crystal  space group  theory  remark  result
tetragonal LuAsTe  P4/nmm, #129  PBE  -  volume 24.2 Å³/atom
trigonal LuBe2C2  P-3m1, #164  r2SCAN  -  net magnetic moment μ 0.00 μB/atom
U2Co2In  P4/mbm  r2SCAN  -  theoretical density 12.56 g/cm^3; energy above the lowest-energy combination of other phases 97 meV atom⁻¹; atomization energy per atom 4.63 eV/atom; density of states at the Fermi level 1.20 per eV per atom
cubic CsYbCl3  Pm-3m, #221  r2SCAN+rVV10  -  ΔE_f -2.62 eV/atom
hexagonal HfCo3B2  P6/mmm, #191  r2SCAN  -  ratio of the DOS at E_F to the average DOS on the emptier side 0.53; average density of states on the emptier side 0.62 per eV per atom
tetragonal EuNi2Sb2  I4/mmm, #139  r2SCAN  -  theoretical density 8.30 g/cm^3; energy above the lowest-energy combination of other phases 24 meV atom⁻¹; atomization energy per atom 3.91 eV/atom; density of states at the Fermi level 0.56 per eV per atom
rhombohedral LiSr3OsO6  R-3c, #167  r2SCAN+rVV10  -  largest atom-resolved magnetic moment 1.33 μB; saturation magnetic polarisation J_s 0.00 T; energy change from FM to the most stable non-FM ordering -43 meV per magnetic atom
Li13Cr5O18  Fddd  r2SCAN+U+rVV10  -  theoretical density 3.62 g/cm^3; energy above the lowest-energy combination of other phases 51 meV atom⁻¹
Mg2Ni4GeO8  I4/mmm  r2SCAN+U  -  largest atom-resolved magnetic moment 1.66 μB; saturation magnetic polarisation J_s 0.00 T; energy change from FM to the most stable non-FM ordering -108 meV per magnetic atom
orthorhombic KFe2Se3  Cmcm, #63  r2SCAN+rVV10  -  net magnetic moment μ 0.00 μB/atom
SrBe2P2  I4/mmm  r2SCAN  -  net magnetic moment μ 0.00 μB/atom
monoclinic ZnFeO2  C2/m, #12  r2SCAN+U  -  volume 10.0 Å³/atom
SiAs  P2/m  r2SCAN  -  ΔE_f -0.10 eV/atom
orthorhombic Gd2AlGe2  Immm, #71  r2SCAN  -  theoretical density 7.43 g/cm^3; energy above the lowest-energy combination of other phases 10 meV atom⁻¹; atomization energy per atom 4.66 eV/atom; density of states at the Fermi level 0.31 per eV per atom
Na3BiO4  P2/c  r2SCAN  -  theoretical density 5.48 g/cm^3; energy above the lowest-energy combination of other phases -74 meV atom⁻¹; atomization energy per atom 3.64 eV/atom
pyrargyrite silver thioantimonite  -  HSE06  -  calculated direct gap E_g^dir 2.32 eV
MnAl5(PO4)6  F222  r2SCAN  -  theoretical density 1.46 g/cm^3; energy above the lowest-energy combination of other phases 47 meV atom⁻¹; atomization energy per atom 5.77 eV/atom
monoclinic KOs2O5(OH)  C2, #5  r2SCAN+rVV10  -  largest atom-resolved magnetic moment 0.93 μB; saturation magnetic polarisation J_s 0.00 T
tetragonal Ra2CrWO6  I4/mmm, #139  r2SCAN+U+rVV10  -  volume 14.1 Å³/atom
DyPdPtIn  R-3m  PBE  4f moments left out  net magnetic moment μ 0.00 μB/atom
trigonal Hf2AsON  P3m1, #156  r2SCANh  -  calculated band gap 0.38 eV
orthorhombic Li4CrF6  Cmmm, #65  r2SCAN+U  -  largest atom-resolved magnetic moment 2.85 μB; saturation magnetic polarisation J_s 0.00 T; energy change from FM to the most stable non-FM ordering -308.2 meV per magnetic atom
triclinic C6O2N4S2  P-1, #2  r2SCAN+D4  -  calculated band gap 2.19 eV
triclinic GeSiH6Br2  P-1, #2  r2SCAN+D4  -  ΔE_f -0.19 eV/atom